Simulation summary

formula; space group; observed; method; result
GaCdPS; R3m; -; r²SCAN; "largest Pockels coefficient 2.93 pm/V; largest n3r 58.9 pm/V; largest n3r over the permittivity along the field 5.57 pm/V"
rhabdophane-type lanthanum(III) phosphate; -; -; r²SCAN; "largest Pockels coefficient 0.09 pm/V; largest n3r 0.43 pm/V; largest n3r over the permittivity along the field 0.05 pm/V"
PtGeSe; Pca2_1; -; r²SCAN; "largest Pockels coefficient 0.92 pm/V; largest n3r 76.5 pm/V; largest n3r over the permittivity along the field 2.99 pm/V"
sillenite bismuth silicon oxide; -; refractive index 2.54 (single crystal, at 633 nm); r²SCAN; "largest Pockels coefficient 3.89 pm/V; largest n3r 52.2 pm/V; largest n3r over the permittivity along the field 1.25 pm/V; refractive index 2.376"
lisitsynite (KSi2BO6); -; -; r²SCAN; "largest Pockels coefficient 0.26 pm/V; largest n3r 1.01 pm/V; largest n3r over the permittivity along the field 0.18 pm/V"
chalcopyrite lithium gallium ditelluride; I-42d; -; r2SCAN and r2SCAN+rVV10; "largest Pockels coefficient 5.19 pm/V; largest n3r 89.0 pm/V; largest n3r over the permittivity along the field 9.95 pm/V"
InNbTe2O8; Pca2_1; -; r²SCAN; "largest Pockels coefficient 11.1 pm/V; largest n3r 122 pm/V; largest n3r over the permittivity along the field 3.36 pm/V"
Ag2AsPSe4; P1; -; r2SCAN and r2SCAN+rVV10; "largest Pockels coefficient 7.85 pm/V; largest n3r 158 pm/V; largest n3r over the permittivity along the field 18.3 pm/V"
NbScMg2O6; R3; -; r²SCAN; "largest Pockels coefficient 13.3 pm/V; largest n3r 110 pm/V; largest n3r over the permittivity along the field 5.64 pm/V"
BeMgSi2As4; I-4; -; r²SCAN; "largest Pockels coefficient 1.89 pm/V; largest n3r 54.2 pm/V; largest n3r over the permittivity along the field 4.89 pm/V"
BiNb3P6O24; R3; -; r²SCAN; "largest Pockels coefficient 1.73 pm/V; largest n3r 10.5 pm/V; largest n3r over the permittivity along the field 0.91 pm/V"
zinc-blende GaAs; F-43m; refractive index 3.3 (298 K); r²SCAN; "largest Pockels coefficient 2.66 pm/V; largest n3r 106 pm/V; largest n3r over the permittivity along the field 7.77 pm/V; refractive index 3.41"
PtMgO3; R3c; -; r²SCAN; "largest Pockels coefficient 1.84 pm/V; largest n3r 46.7 pm/V; largest n3r over the permittivity along the field 3.77 pm/V"
NaYP2O7; P21; -; r²SCAN; "largest Pockels coefficient 1.60 pm/V; largest n3r 6.33 pm/V; largest n3r over the permittivity along the field 0.86 pm/V"
hexagonal bismuth orthophosphate; P3_121; -; r²SCAN; "largest Pockels coefficient 7.13 pm/V; largest n3r 42.7 pm/V; largest n3r over the permittivity along the field 2.00 pm/V"
Ga2SiS; I-42d; -; r²SCAN; "largest Pockels coefficient 3.34 pm/V; largest n3r 108 pm/V; largest n3r over the permittivity along the field 7.68 pm/V"
Ag2MgGeS4; Pmn21; -; r²SCAN; "largest Pockels coefficient 2.79 pm/V; largest n3r 38.9 pm/V; largest n3r over the permittivity along the field 4.78 pm/V"
Ba4As2O; I4mm; -; r2SCAN and r2SCAN+rVV10; "largest Pockels coefficient 8.63 pm/V; largest n3r 180 pm/V; largest n3r over the permittivity along the field 5.72 pm/V"
CoLaSrO4; I4mm; -; r2SCAN and r2SCAN+U; "largest Pockels coefficient 7.10 pm/V; largest n3r 111 pm/V; largest n3r over the permittivity along the field 7.20 pm/V"
In2Zn3Se6; R3; -; r2SCAN and r2SCAN+rVV10; "largest Pockels coefficient 5.37 pm/V; largest n3r 93.3 pm/V; largest n3r over the permittivity along the field 8.42 pm/V"
TaMg2LaN4; Pmn2_1; -; r²SCAN; "largest Pockels coefficient 3.39 pm/V; largest n3r 42.8 pm/V; largest n3r over the permittivity along the field 2.98 pm/V"
Zn2CdMg2Te5; I-4m2; -; r2SCAN and r2SCAN+rVV10; "largest Pockels coefficient 3.65 pm/V; largest n3r 60.1 pm/V; largest n3r over the permittivity along the field 6.64 pm/V"
Hg2MgSe2S; Cmc2_1; -; r2SCAN and r2SCAN+rVV10; "largest Pockels coefficient 11.8 pm/V; largest n3r 230 pm/V; largest n3r over the permittivity along the field 14.6 pm/V"
Ti2ZrPb3O9; Pmm2; -; r²SCAN; "largest Pockels coefficient 35.4 pm/V; largest n3r 491 pm/V; largest n3r over the permittivity along the field 7.82 pm/V"
Mo2BiAgO8; I-4; -; r²SCAN; "largest Pockels coefficient 9.36 pm/V; largest n3r 120 pm/V; largest n3r over the permittivity along the field 2.00 pm/V"
SnP2Se3S3; R3; -; r2SCAN and r2SCAN+rVV10; "largest Pockels coefficient 4.15 pm/V; largest n3r 91.4 pm/V; largest n3r over the permittivity along the field 8.48 pm/V"
BeSnAsP; Cc; -; r²SCAN; "largest Pockels coefficient 1.35 pm/V; largest n3r 48.3 pm/V; largest n3r over the permittivity along the field 3.86 pm/V"
HgMg3Se4; Pmn2_1; -; r2SCAN and r2SCAN+rVV10; "largest Pockels coefficient 3.59 pm/V; largest n3r 42.8 pm/V; largest n3r over the permittivity along the field 4.64 pm/V"
SrLaGa3O7; Cmm2; -; r²SCAN; "largest Pockels coefficient 0.88 pm/V; largest n3r 5.69 pm/V; largest n3r over the permittivity along the field 0.44 pm/V"
Ba4Nb2WO12; R3m; -; r²SCAN; "largest Pockels coefficient 3.77 pm/V; largest n3r 38.2 pm/V; largest n3r over the permittivity along the field 0.83 pm/V"
Ga5As3S3; Pmm2; -; r²SCAN; "largest Pockels coefficient 2.42 pm/V; largest n3r 55.7 pm/V; largest n3r over the permittivity along the field 4.76 pm/V"
Sr3B6O11F2; P2_1; -; r²SCAN; "largest Pockels coefficient 1.29 pm/V; largest n3r 5.67 pm/V; largest n3r over the permittivity along the field 0.78 pm/V"